DFT results

Ir(111), with a quarter layer of O in fcc hollows (2×2), surface Ir atom (bonded to H and 9 Ir; 1.2 Å below the adsorbate-free surface's top heavy atom; one of 3 alike) beside intact adsorbed AlEt3, coverage 0.98 per nm²
functional: r2SCAN on r2SCAN+rVV10 geometries
remark: at best metastable, as a reacted form is lower
Ir Bader charge (ground state): -0.02 e
q_Bader(Ir) with the core hole (hole charge included): -0.18 e

single Ir adatom on free-standing pristine monolayer h-BN under 4% biaxial tensile strain, in its adsorbed configuration
functional: r2SCAN+rVV10
q_Bader(Ir): -0.02 e
Hirshfeld spin population of Ir, N↑ − N↓: 0.98 Bohr magnetons
total magnetic moment: 1 Bohr magnetons
shortest Ir-N distance: 2.02 Å
shortest Ir-B distance: 2.31 Å

substitutional Ir on the Ta site in amorphous Ru50Ta50, site average
functional: r2SCAN
remark: a learned potential made the glass
q_Bader(Ir): -1.04 e
volume of the Bader basin of Ir: 19.4 Å3
Ir magnetic moment: 0.0 Bohr magnetons
shortest Ir–X distance (X = any atom): 2.58 Å